- alpha-quartz GeO2, Si-Si pair (SiGe–SiGe), charge 0, C1 symmetry, local vibrational mode: the 5th highest of 16: r²SCAN (remark: its lab check passed, but had no case like this; may lie within the host's longitudinal optical band) harmonic frequency shift Δω of the defect with a ³⁰Si–³⁰Si pair relative to ²⁸Si–²⁸Si -6.6 cm^-1
- α-quartz SiO2 [#154], Hf-Ge pair (HfSi–GeSi), charge -1, spin 1/2, about C1 symmetry, nucleus: Ge with 4 O at 1.79 to 1.96 Å, part of the defect and with the most spin: PBEsol on HSE06 geometries (remark: a lower, rearranged state exists) nuclear quadrupole coupling constant CQ of ⁷³Ge 33.6 MHz, spin-up minus spin-down electron count in the atom's Voronoi cell 0.494 electrons
- amorphous In2O3, H atom (neighbours In at 1.86 Å (which has 5 O), In at 1.93 Å (5 O); nearest O at 2.47 and 2.51 Å) at an O vacancy with one H 3.3 Å away (charge 0; as H on metal; the missing O was bonded to 3 In; the metals nearest to the vacant site are In at 1.6 Å, In at 2.1 Å, In at 2.4 Å, In at 3.1 Å and In at 3.8 Å): HSE06 on r2SCAN geometries (remark: a learned potential made the glass; this form is never the stable one in HSE06) s-channel spin population in the atom's projector augmented-wave sphere 0.003 electrons
- bare (001)-oriented monoclinic ZrO2 surface, ordered monolayer of the sulfonic acid C10H5F17O3S (R-SO3H → RSO3* + H*, R = 1H,1H,2H,2H-perfluorodecyl, H* on a surface anion), 2.48 molecules per nm², 2 per cell: r2SCAN+rVV10 on rev-vdW-DF2 geometries (remark: not checked against measurements; the surface may rebuild to a lower form; includes a rearrangement of the surface) per-molecule reaction energy ΔEr (from the uncoated surface and gaseous reactant, ΔEr < 0 favorable) -3.94 eV
- AlSb:Te (F-43m, N_Te = 5.4×10²⁰ cm⁻³, 3.12% of Sb sites), periodic array of neutral dopants, at the undoped r2SCAN+rVV10 lattice, no spin-orbit coupling: TASK on r2SCAN geometries (remark: the same calculation in HSE06 missed its lab check; the sampled k-points may miss some valleys) optical mass of the pristine host at the same free-electron density with compensating jellium 0.400 m_0, unscreened ωp of the jellium-compensated pristine host at equal electron concentration 1.36 eV
- monoclinic HfO2 [#14], Li-N pair (Li_i–N_O), charge -1, spin 1/2, on the O site with 4 Hf at a mean 2.20 Å, about C1 symmetry, nucleus: Li with 3 O at 1.81 to 2.03 Å, 1 N at 2.04 Å and 6 Hf at 2.51 to 2.81 Å, part of the defect, 2.8 Å from the atom with the most spin: DD-PBE0 on HSE06 geometries (remark: this charge is never the stable one) isotropic hyperfine constant a(⁷Li) 43.3 MHz, anisotropic ⁷Li hyperfine constant b (A∥ = a + 2b) 3.37 MHz, CQ(⁷Li) -0.12 MHz, spin-up minus spin-down electron count in the atom's Voronoi cell 0.157 electrons
- Ga1 N1, vacancy-Zn pair (VN–ZnGa), net spin 0 μB at charge +2 and 1 μB at charge +1: HISS (remark: one charge is never the lowest (negative U); such barriers missed their lab check, and real ones can be far lower) classical electron trapping barrier from configuration-coordinate potential energy curves, defect charge +2 before capture 0.70 eV, Eb (Marcus), electron capture, q = +2 0.66 eV, classical activation energy for hole capture at charge +1, from the CC diagram 0.07 eV, Marcus barrier height for hole trapping at the defect with charge +1 0.05 eV
- gaseous MgCp(tBu), name: (tert-butyl)(cyclopentadienyl)magnesium: ωB97M-V//ωB97X-D3(BJ) weight of C-centered 2p orbitals in the vertical-ionization hole orbital 62 %, weight of H-centered 1s orbitals in the vertical-ionization hole orbital 19 %, weight of Mg-centered 3s orbitals in the vertical-ionization hole orbital 12 %, √⟨r²⟩ of the orbital emptied upon vertical ionization 1.7 Å
- N2H4* → NH2NH* + H* on Ru(0001) at a precoverage of 1.3 COD per nm², 1.59 nm² cell, cod: 1,5-cyclooctadiene: harmonic transition-state theory on rev-vdW-DF2 (remark: this method missed its lab check on clean surfaces' barriers) log10 kf(200 °C) in s⁻¹ 7.1, log10 kf(300 °C) in s⁻¹ 8.2, log10 kf(400 °C) in s⁻¹ 9.0, log10 of the reverse rate constant in s⁻¹ at 300 °C, per site at unit coverages 0.6
- the reaction Al(CH3)2* → Al(CH3)* + CH3* on Al/Co-terminated CoAl(110) precovered with 14.3 Al per nm², 0.91 nm² cell: RPBE//rev-vdW-DF2 (remark: no saddle, as the path falls straight to the products; the top lies below the separated reactants or products) proposed-path E_max relative to infinitely separated product adsorbates 1.31 eV
- polar HfO2 (Pca2_1, No. 29) with 12.5% La occupancy of the cation positions, the dopants grouped on adjoining sites and 3.12% of the O positions left empty to compensate, stress-free, Hf28La4O62 cell: HSE06 on r2SCAN+rVV10 geometries (remark: not checked against measurements; the polar phase is strongly distorted) computed bandgap (counting any defect levels) 5.7 eV
- reaction Mo(CO)* → Mo* + CO* on Mo/Si-terminated tetragonal MoSi2(110): harmonic transition-state theory on RPBE//rev-vdW-DF2 log10 kf(200 °C) in s⁻¹ 12.9, log10 kf(300 °C) in s⁻¹ 12.9, log10 kf(400 °C) in s⁻¹ 12.8, log10 of the reverse rate constant in s⁻¹ at 300 °C, per site at unit coverages 10.5
- Ni3Si [Pm-3m], Ir on Si's site, rich limits set by the pure elements or spontaneous vacancies, ignoring other compounds: RPBE on r2SCAN geometries (remark: not checked against measurements) Ir impurity formation energy in the Ni-rich limit, referenced to bulk Ir 1.02 eV, Ir impurity formation energy in the Si-rich limit, referenced to bulk Ir 2.73 eV
- β-Ga2O3, vacancy-Ti pair (VO–TiGa), on the Ga site with 6 O neighbours at a mean 2.00 Å and the O site with 4 Ga neighbours at a mean 2.01 Å, net spin 0 μB at charge +3 and 1 μB at charge +2: HISS (remark: one charge is never the lowest (negative U); the pair isn't bound at some charges; such values missed their lab check) vertical emission energy for radiative electron capture at charge state +3 1.07 eV, vertical absorption energy for exciting an electron from the defect at charge +2 to the conduction band 3.47 eV
- shorted PbZr0.5Ti0.5O3-based FeCAP (P4mm phase, (001) orientation) with Ir(001) electrodes, 16 cation planes thick, ending in (Zr,Ti)O2 below and PbO above, ordered alloy, fcc Ir strained to fit the film, abrupt single-domain model, polarized toward the top interface, planes counted from the interface that the polarization points away from: r2SCAN+rVV10 (remark: not checked against measurements) cation–anion polar displacement along the film normal in cation plane 7 0.37 Å, cation–anion polar displacement along the film normal in cation plane 8 0.50 Å, cation–anion polar displacement along the film normal in cation plane 9 0.37 Å, cation–anion polar displacement along the film normal in cation plane 10 0.49 Å, cation–anion polar displacement along the film normal in cation plane 11 0.37 Å, cation–anion polar displacement along the film normal in cation plane 12 0.49 Å
- BAs (F-43m) with S on 3.12% of the As sites (1.1×10²¹ cm⁻³), periodic array of neutral dopants, at the undoped r2SCAN lattice, no spin-orbit coupling: LAK on r2SCAN geometries (remark: the same calculation in HSE06 missed its lab check) Fermi energy measured from the top of the valence band 1.956 eV, electron optical effective mass 0.408 m_0, unscreened plasma frequency 1.96 eV
- a-InGaZnO (In:Ga:Zn = 3:1:2), Zn atom (bonded to 4 O; 3.31 Å from the defect) at an O vacancy with one H 4.4 Å away (charge -1; as H on metal; the missing O was bonded to 3 In; the metals nearest to the vacant site are In at 1.5 Å, In at 2.2 Å, Ga at 2.5 Å, In at 2.7 Å and In at 3.5 Å): HSE06 on r2SCAN geometries (remark: such values missed their lab check; a learned potential made the glass; it may ionize in a larger cell; metals trap two of the electrons, and in HSE06 such forms are almost never as stable as charge +1; includes a lasting rearrangement of the glass) ⁶⁷Zn C_Q -29.3 MHz
- a-InGaZnO (In:Ga:Zn = 1:2:1), In atom (with a share of the trapped electrons; neighbours O at 2.11, 2.11 and 2.24 Å; nearest metal In at 2.91 Å; 3.6 Å from the defect) at an O vacancy holding one H (charge -1; as H on metal; the missing O was bonded to 1 In and 2 Ga; nearest metals Ga at 1.9 Å, Ga at 1.9 Å, Zn at 3.0 Å, Ga at 3.1 Å and Ga at 3.2 Å): r2SCAN ΔSCF (remark: not checked against measurements; a learned potential made the glass; it may ionize in a larger cell; metals trap two of the electrons, and in HSE06 such forms are almost never as stable as charge +1; includes a lasting rearrangement of the glass; without the cell's charged background, about 0.2 eV higher per unit of positive charge) XPS chemical shift ΔEb of the In 3d level relative to its mean in the defect-free film -0.76 eV
- AlH3(N(CH3)3)* → AlH2(N(CH3)3)* + H* on Al/Ru-terminated RuAl(110): harmonic transition-state theory on r2SCAN+rVV10//rev-vdW-DF2 (remark: the same calculation in rev-vdW-DF2 missed its lab check on barriers; it probably has a faster way to split; the slab's lower magnetic state isn't used) log10 kf(200 °C) in s⁻¹ 12.8, log10 kf(300 °C) in s⁻¹ 12.9, log10 kf(400 °C) in s⁻¹ 13.0, log10 of the reverse rate constant in s⁻¹ at 300 °C, per site at unit coverages 8.4, log10 of the reactive sticking coefficient at 300 °C 0.0
- SiH4(ads) → SiH3(ads) + H(ads) on Mo(321) at a F precoverage of 10.8 nm⁻², 1.11 nm² cell: RPBE//rev-vdW-DF2 (remark: the saddle has no imaginary mode on a rigid slab; the layer rearranges into a higher form than its reference, and a lower one may exist) Ea,app (from the gas-phase reactant) 0.23 eV
- Pt(CH3)2(CO)2 + SiCl(CH3)3 → Pt(CH3)Cl(CO)2 + Si(CH3)4 TS (ligand exchange, gas phase), singlet path: ωB97X-D3(BJ) r_Si–C (forming bond) 2.20 Å, Mayer bond order of the forming Si-C bond 0.54
- an extra Mn atom in fluorosilicate glass (SiOF) with 7% F, charge +2, Fermi level at mid-gap, mean over cells' lowest sites: r²SCAN (remark: not checked against measurements; the glass is a bond-switching model) E_sol vs. bulk Mn 2.08 eV, solution energy relative to a free Mn atom -1.14 eV
- H2 adsorbed on Rh(111) with a precoverage of 7.9 NH nm⁻², 1.01 nm² cell: rev-vdW-DF2 (remark: a rough estimate, and no saddle) energy required to push the molecule through the adsorbed layer, relative to the gas 0.27 eV
- interstitial O in the SiO2/Si(111) interface region, 0.7 Å into the Si from interface 2, bonded to 2 Si at charge 0, bonded to 2 Si at charge -2, Fermi level at the VBM of Si, against O2 molecules: HSE06 (remark: one site in one model; the defect moves or rebonds away from this site; not checked against measurements) E_f (q = 0) -3.19 eV
- Ni2Si [Pnma], Cr migration by the vacancy mechanism, on Ni's site, paired with a vacancy of Ni, axes b < a < c, rich limits set by the pure elements or spontaneous vacancies, ignoring other compounds: optB86b-vdW on r2SCAN geometries (remark: the same calculation in r2SCAN missed its lab check; diffusion in real samples may be far faster) Ea for diffusion, equilibrium cv, Ni-rich 2.49 eV, Ea for diffusion, equilibrium cv, Si-rich 1.69 eV
- the reaction CO* → C* + O* on Si-terminated TaSi2(10-12) precovered with 15.7 Si per nm², 1.53 nm² cell: harmonic transition-state theory on RPBE//rev-vdW-DF2 (remark: the layer has a lower arrangement that the search missed; the saddle has no imaginary mode on a rigid slab; the surface itself rearranges; the layer is metastable) log10 of the reactive sticking coefficient at 300 °C -8.2
- gaseous BCl, name: boron monochloride: binary-encounter-Bethe (BEB) theory on G0W0 levels//ωB97X-D3(BJ) (remark: not checked against measurements) total EI cross section (100 eV) 4.96 Å², total EI cross section (200 eV) 3.79 Å², total EI cross section (500 eV) 2.16 Å², total EI cross section (1000 eV) 1.29 Å²
- Ni(tmeda)Cl2 adsorbed on Ni/Si-terminated NiSi(111) precovered with 5.2 Cl per nm², 1.54 nm² cell, tmeda: tetramethylethylenediamine: r2SCAN+rVV10//rev-vdW-DF2 (remark: the same calculation in rev-vdW-DF2 missed its lab check on clean surfaces; the layer rearranges into a higher form than its reference, and a lower one may exist; the search may have missed a lower arrangement of the layer; may be bound too weakly, as this method favours another spin) ΔE_ads (negative for stable adsorption) -0.86 eV
- corundum (Al2O3), vacancy-F pair (VO–FO), net spin 0 μB at charge +3 and 1 μB at charge +2, in a metastable form at charge +2: HSE06 (remark: the pair isn't bound at some charges) (3+/2+) level relative to the valence band maximum 3.71 eV, (3+/2+) level's depth below the conduction band minimum 4.40 eV
- a-Si3N4 with 4.3 NH2/nm² and 4.3 NH/nm², C atom (bonded to 2 H and 2 C; one of 2 alike) of intact adsorbed butanal, coverage 0.86 per nm²: HSE06 ΔSCF on r2SCAN+rVV10 geometries (remark: not checked against measurements; one small patch, and a learned potential made the glass; the surface is metastable, as it has a lower form; at best metastable, as a reacted form is lower) core-level C 1s binding-energy shift (relative to C bonded to 2 H and 2 C in gaseous butanal, a mean over 2 such atoms) -1.47 eV
- gaseous Mo(C2Me2)(CO)5, name: (2-butyne)pentacarbonylmolybdenum: ωB97M-V//ωB97X-D3(BJ) C 2p AO contribution to the excess-electron MO (fragmented anion) 50 %, O 2p AO contribution to the excess-electron MO (fragmented anion) 20 %, Mo 4d AO contribution to the excess-electron MO (fragmented anion) 18 %, excess-electron MO character beyond the occupied free-atom AO shells in the dissociated anion 6 %, RMS radius of the excess-electron orbital in the fragmented anion 2.3 Å
- OH adsorbed on (112)-oriented, Si-terminated tetragonal WSi2 after prior adsorption of 14.5 O atoms/nm², 1.24 nm² cell: rev-vdW-DF2 (remark: the surface itself rearranges; the layer rearranges into a higher form than its reference, and a lower one may exist; the layer has a lower arrangement that the search missed; may include a further rebuilding of the surface) net adsorbate charge (Bader partitioning of the electron density) -0.79 e, adsorption-induced work function change -0.11 eV, highest-frequency harmonic mode of the adsorbate 3716 cm^-1